First-principles data

compound, case, method, remark, result
uncovered monoclinic WO3(001), "reaction MoO2Cl2 → MoO2Cl* + Cl* (dissociative adsorption), 1.08 nm² cell", r2SCAN+rVV10, -, product-state bond length of the newly formed Mo–O bond 1.84 angstrom; product-state bond length of the newly formed Cl–W bond 2.41 angstrom
hydroxyl-covered α-Al2O3(0001) surface bearing 15.3 bridging OH groups nm⁻², "reaction O-MoCl4* + H2O → O-MoCl3(OH)* + HCl (co-reactant's ligand exchange; following O-H* + MoCl5 → O-MoCl4* + HCl; the grafted Mo is bonded to one O of the surface), 1.37 nm² cell", r2SCAN+rVV10, -, product-state bond length of the newly formed Mo–O bond 1.92 angstrom
"hydroxylated m-HfO2(-111), OH_t = 2.3 nm⁻² and OH_br = 2.3 nm⁻² (t = terminal, br = bridging)", "reaction O-MoF5* + H2O → O-MoF4(OH)* + HF (co-reactant's ligand exchange; following O-H* + MoF6 → O-MoF5* + HF; the grafted Mo is bonded to two O of the surface), 1.31 nm² cell", r2SCAN+rVV10, the reference surface relaxed to a lower form, product-state bond length of the newly formed Mo–O bond 1.89 angstrom
O-terminated TiN(111) with 1 ML O on the sites of the next N layer and H on 1/3 of the O atoms, "reaction O-H* + MoOCl4 → O-MoOCl3* + HCl, 0.93 nm² cell", r2SCAN+rVV10, -, bond distance of the new Mo-O bond in the final state 2.34 angstrom